At the r2SCAN+rVV10 level, wurtzite GaN (101̄0) in P6₃mc (5.6 Å thick film) (remark: doubtful: it includes the strain energy of another functional's geometry) shows an E_surf of 1.8 J m⁻².
According to r2SCAN+rVV10, Sb substituting for Se in trigonal Se in P3221 (1 in 27) has a calculated energy gap between occupied and unoccupied states of 0.000 eV.
According to DFT (PBE), In₃PAsSb (100) in Imm2 (6.5 Å thick film) has an E_vac − E_VBM of 4.7 eV.
At the SevenNet-0 (machine-learned potential) level, PdPtSi₂ in Pmn2₁ shows a cell volume per atom of 15 A^3/atom.
At the HSE06@PBE level, AlBN₂ (010) in Cm (8.1 Å thick film) shows a calculated bandgap of 3.2 eV.
According to DFT (PBE), AlGaO₃ (112̄0) in R3c (7.3 Å thick film) has an electron affinity of 4.9 eV.
At the PET-OMAD-S (machine-learned potential) level, Ga₃AlO₆ in Cm shows a compression modulus of 171 GPa.
At the MACE-MPA-0 (machine-learned potential) level, VCo2NiSi2 in P21/m shows an isotropic shear modulus μ (Hill approximation) of 72.79 GPa, a Hill Young's modulus EH of 194.2 GPa, a ν_VRH of 0.334, a longitudinal sound speed in the polycrystalline material of 6.544 km/s, a polycrystalline shear wave velocity of 3.266 km/s and a Debye temperature from elastic constants of 483.2 K.
According to vdW-DF-C09, a 2D sheet of H₂Al₂SO₃ (remark: doubtful) has an electron affinity of 1.0 eV.
According to DFT (PBEsol), ZnHgCdTe₃ (010) in Imm2 (9.0 Å thick film) has an average nearest-neighbor distance of 2.683 Å, a slab thickness between the outermost nuclei of 7.256 Å and a shortest interatomic distance of 2.582 Å.
At the revPBE+D3(BJ) level, a neutral tin interstitial (Snᵢ) in SnSiGe₂ in P4̄m2 (32-site supercell, all Δμ = 0 relative to the elemental phases) (remark: doubtful: it includes the strain energy of another functional's geometry) shows an E_form of 3.4 eV.
According to MACE-MPA-0 (machine-learned potential), L10 NiPd has an enthalpy of formation of 0.0 eV per atom.
According to DFT (PBEsol), the (101̄1) face of akimotoite (MgSiO₃) in R3̄ (7.9 Å thick film) has an E_vac − E_VBM of 5.6 eV.
According to HSE06@PBE, the (001) surface of CaI2 in Pnnm (11.4 Å film) has an electron affinity of 2.0 eV.
According to MACE-MPA-0 (machine-learned potential), neutral aluminum on the copper site (AlCu) in CuAl in R3̄m (in the aluminum-rich limit, using a cell of 32 atoms) has an E_form of 0.1 eV.
According to DFT (r2SCAN), a neutral O interstitial in fcc Ir in Fm-3m (27-atom cell, from the pure elements) (remark: doubtful) has an E_form of 5.0 eV.
According to PET-OMAD-S (machine-learned potential), Zr₃Nb₂HfC₃N₃ (101̄0) in P31m (9.5 Å thick film) has an E_surf of 3.0 J m⁻².
According to PBE+D3(BJ), BiSbSTe₂ in R3m has an enthalpy of formation of -0.3 eV per atom.
At the DFT (LDA) level, neutral indium on the tellurium site (InTe) (next to 3 Ga) in GaInTe₂ in P6̄m2 (32-atom host supercell) (remark: doubtful: the moment doesn't fit the electron count, so bands are partly filled on this k-mesh) shows a M_tot per cell of 0.551 Bohr magnetons and a highest spin magnetic moment among all atomic sites of 0.160 Bohr magnetons.
According to DFT (PBE), VTaSe₈ in P422 has a density of states within about 0.4 eV of the Fermi energy of 0.297 states/eV per atom, a spin polarization P close to the Fermi level of 6.32 % and a highest spin magnetic moment among all atomic sites of 0.430 Bohr magnetons.
According to PW91, HfTiO4 in C2/m has a calculated minimum direct band gap of 2.962 eV.
At the DFT (r2SCAN) level, a neutral titanium vacancy defect (VTi) (site 2 of 2) in WTi₃C₂ in Ima2 (24-atom host supercell) shows a mean radial shift ⟨Δr⟩ of the defect's first neighbours (negative if inward) of -0.001 Å and a greatest distance moved by any host atom of 0.110 Å.
At the PET-OMat-S (machine-learned potential) level, Li6AgZn in R-3m shows an elastic constant C44 of 6.94 GPa.
At the mBJ level, Al5As3Sb2 in C2 shows a calculated largest gap near EF of 1.942 eV and a calculated energy gap between occupied and unoccupied states of 1.942 eV.